DFT results

formula; symmetry; system; theory; interatomic distance d_N–O from the defect N, averaged over 2 adjacent O atoms [Å]
polar orthorhombic hafnia; Pca2_1, no. 29; N_O–Sc_Hf center, C1-symmetric defect at the 3-fold O site, q = +2; PBEsol at r²SCAN's lattice; 1.456